DFT results

* A-type lanthanum sesquioxide, +3.6% shear deformation between [0001] and [11-20]: GGA-PBEsol lowest optical phonon at the zone centre (negative if imaginary) 103.3 cm⁻¹, mean lattice thermal conductivity at 300 K 3.508 W/(m K), lattice thermal conductivity across the c axis at 300 K 3.639 W/(m K), lattice thermal conductivity along the c axis at 300 K 3.246 W/(m K), mean lattice thermal conductivity at 300 K with a single isotope of each element 3.509 W/(m K)
* TiGeO4 [I-4m2]: GGA-PBEsol lowest optical phonon at the zone centre (negative if imaginary) 187.9 cm⁻¹, mean lattice thermal conductivity at 300 K 20.58 W/(m K), lattice thermal conductivity across the c axis at 300 K 23.20 W/(m K), lattice thermal conductivity along the c axis at 300 K 15.35 W/(m K), mean lattice thermal conductivity at 300 K with a single isotope of each element 20.93 W/(m K)
* ordered In0.25Ga0.5Al0.25As [Pmm2], (100) in-plane biaxial strain of +2.4%, no out-of-plane cell relaxation: HSE06 hybrid DFT lowest optical phonon at the zone centre (negative if imaginary) 59.53 cm⁻¹
* Ga3BP4 [R3m]: GFN1-xTB (tight binding) lowest optical phonon at the zone centre (negative if imaginary) 59.84 cm⁻¹
* Y3RuAl3Sn2 [P-62m]: MACE-MPA-0 (machine-learned potential) lowest optical phonon at the zone centre (negative if imaginary) 96.46 cm⁻¹
* Cs2Ag2TiS4 [C222]: r2SCAN meta-GGA lowest optical phonon at the zone centre (negative if imaginary) 23.73 cm⁻¹, mean electronic relative permittivity 4.511, long-wavelength refractive index (mean over directions) 2.124
* ScIr2RhB2 [Cmmm]: HSE06 hybrid DFT lowest optical phonon at the zone centre (negative if imaginary) -47.34 cm⁻¹
* CuAlC4N4 [P-43m]: GGA-PBEsol lowest optical phonon at the zone centre (negative if imaginary) 71.66 cm⁻¹, mean electronic relative permittivity 2.880, long-wavelength refractive index (mean over directions) 1.697, birefringence (extraordinary less ordinary index) 0.000
* xenotime-type gadolinium(III) arsenate: GGA-PBEsol lowest optical phonon at the zone centre (negative if imaginary) 82.54 cm⁻¹
* Mg2ZrO4 [Imma]: GGA-PBEsol lowest optical phonon at the zone centre (negative if imaginary) 93.31 cm⁻¹, mean electronic relative permittivity 3.720, mean lattice thermal conductivity at 300 K 13.93 W/(m K), mean lattice thermal conductivity at 300 K with a single isotope of each element 14.24 W/(m K), long-wavelength refractive index (mean over directions) 1.929
* Ti3Rh2CoAl3 [P-62m]: GGA-PBEsol lowest optical phonon at the zone centre (negative if imaginary) 113.5 cm⁻¹
* BaCdO2 [P3121]: HSE06 hybrid DFT lowest optical phonon at the zone centre (negative if imaginary) 30.89 cm⁻¹
* L12 Au3Cu, uniaxial strain ε = -3% along [111]: EAM (force field) lowest optical phonon at the zone centre (negative if imaginary) 80.33 cm⁻¹
* B19 VPt, uniaxial strain ε = +1.6% along [010]: MEAM (force field) lowest optical phonon at the zone centre (negative if imaginary) 81.27 cm⁻¹
* omega-titanium: DFT-LDA lowest optical phonon at the zone centre (negative if imaginary) 131.7 cm⁻¹
* Sc3PdNi2 [P4/mmm]: MACE-MPA-0 (machine-learned potential) lowest optical phonon at the zone centre (negative if imaginary) 78.82 cm⁻¹